Simulation summary

Calculations on Hf2GeTiO8 (No. 35) with DFT-PBEsol yield a lowest optical phonon at the zone centre (negative if imaginary) of 76.42 cm⁻¹, a mean electronic relative permittivity of 5.423 and a long-wavelength refractive index (mean over directions) of 2.329.
With DFT-PBEsol, we obtain for InAuSb2 (No. 25) a volume of 24 Å³/atom.
With DFT-PBEsol, we obtain for KRbLaYTe2S2 (P2/m) a transverse speed of sound in a polycrystal of 2.164 km/s and an elastic Debye temperature of 223.5 K.
Calculations on HfCdO3 (No. 148) with DFT-HSE06 yield a computed band gap of 4.6 eV.
Calculations on Pd5Ge (No. 12) with DFT-r2SCAN yield a lowest optical phonon at the zone centre (negative if imaginary) of 67.10 cm⁻¹.
Calculations on AlInO3 (No. 160) with DFT (LDA) yield a formation energy of -2.6 eV/atom.
With DFT-r2SCAN, we obtain for Ta3W2Cu (P4/mmm) a lowest optical phonon at the zone centre (negative if imaginary) of 70.87 cm⁻¹.
Calculations on Cr3TiN4 (No. 221) with PBEsol+SOC (remark: not the ground state) yield a magnetic moment of 0.9 μB/atom.
Calculations on Hf2OS (P63/mmc) with DFT-PBEsol (remark: without LO-TO splitting) yield a highest zone-center phonon of 377 cm-1.
Calculations on Ba2CaF6 (Immm) with optB88-vdW (remark: doubtful) yield a hole mass (harmonic mean over directions) of 5.279 m_e.
With HSEsol, we obtain for LiB (No. 194) a volume of 11 Å³/atom.
With optB86b-vdW, we obtain for Ca3SeSiC2 (Cmmm) a volume of 25 Å³/atom.